Computed values

formula; symmetry; case; method; remark; result
Ge4SnC3; P3m1; neutral V_Sn, 32-atom supercell; GFN1-xTB (tight binding); -; N(E) within ~0.4 eV of EF 0.212 states/eV per atom
LaIrSi3; I4mm; neutral Si vacancy (4-fold site), 25-atom cell; BLYP; -; N(E) within ~0.4 eV of EF 0.368 states/eV per atom
Ga2Al3As2Sb3; Cm; -; PBE; -; volume 27.4 Å3/atom
Ga2NAs; P-4m2; neutral N vacancy, 32-atom cell, from the pure elements; PBE; doubtful; formation energy E_f 0.96 eV
ordered Hf0.5Zr0.5S2; P21/m; -; PBEsol; -; "lattice parameter a 6.507 angstrom; length of lattice vector b 3.756 angstrom; c-axis length 10.05 angstrom; density 5.658 g/cm³; mean NN distance 2.547 angstrom; lattice parameter β (conventional cell) 108.0 °"
Nb2Mo3; C2/m; -; PBEsol; -; volume 16.1 Å3/atom
hexagonal GaN; -; Si_N, 1 of 18 replaced; PBEsol; doubtful: the moment doesn't fit the electron count, so bands are partly filled on this k-mesh; "total spin magnetic moment of the cell 0.755 μB; largest atomic spin magnetic moment 0.226 μB"
TaMoN; P4/nmm; (100) face, 7.7 Å thick film; LDA; -; calculated band gap 0.00 eV